{"formula": "CsCaLaTe3", "sg": "Cmcm", "xc": "DFT-r2SCAN", "density [g/cm3]": 4.33, "E_hull (compound itself excluded from the hull) [meV per atom]": 155, "cohesive energy Ec [eV per atom]": 3.92}
{"formula": "Sm2CoAlO6", "sg": "P21/c", "xc": "r2SCAN+U", "density [g/cm3]": 7.64, "E_hull (compound itself excluded from the hull) [meV per atom]": -4}
{"formula": "LiMgZn3P3", "sg": "Cm", "xc": "DFT-r2SCAN", "density [g/cm3]": 3.78, "cohesive energy Ec [eV per atom]": 2.75}
{"formula": "LiCa2CuSb4", "sg": "P-4m2", "xc": "DFT-PBEsol", "density [g/cm3]": 5.66, "DOS at the Fermi level [per eV per atom]": 0.43}
{"formula": "NiRhSb", "sg": "P4/nmm", "xc": "DFT-r2SCAN", "density [g/cm3]": 10.27, "cohesive energy Ec [eV per atom]": 4.51, "DOS at the Fermi level [per eV per atom]": 0.141}
{"formula": "Mg6PdGa2", "sg": "P-62m", "xc": "DFT-PBEsol", "density [g/cm3]": 3.82, "DOS at the Fermi level [per eV per atom]": 0.39}
{"formula": "NaIO3·H2O", "sg": "P1", "xc": "r2SCAN+rVV10", "density [g/cm3]": 3.74, "E_hull (compound itself excluded from the hull) [meV per atom]": 38, "cohesive energy Ec [eV per atom]": 3.33}
{"formula": "SrMgSnS4", "sg": "I-4", "xc": "DFT-r2SCAN", "density [g/cm3]": 3.28, "E_hull (compound itself excluded from the hull) [meV per atom]": 44}